First-principles data

Q: What does r2SCAN+rVV10 give for the reaction B-N + HBr → B-Br + H-N of one molecule with one B-N bond in sp²-bonded a-BN (product state at one 1.45 Å bond chosen for a low-energy transition state, attacked B bonded to 3 N, leaving N bonded to 3 B at 112° and 115° to that bond) (remark: the glass is a bond-switching model; the molecule splits at another bond first; the attacked bond doesn't fully break)?
A: The Bader charge on the attacked B atom is 2.11 e, the partial charge (Bader) on the leaving N is -1.96 e, the AIM charge on the bromine atom from the reactant molecule is -0.60 e and the q_Bader(transferred H) is 0.44 e.

Q: What does r2SCAN+rVV10 give for the reaction B-O + H2 → B-H + H-O of one molecule with one B-O bond in borosilicate glass with four B to 15 Si (modelled as Si30B8O72) (at one 1.37 Å bond picked for a low transition state, with the attacked B bonded to 3 O, and the leaving O to 1 B and 1 Si at an angle of 124° to the bond, at the transition state) (remark: the glass is a bond-switching model)?
A: The Bader charge on the attacked B atom is 2.37 e, the partial charge (Bader) on the leaving O is -1.50 e, the QTAIM charge of the molecule's attacking H atom is -0.51 e and the q_Bader(transferred H) is 0.48 e.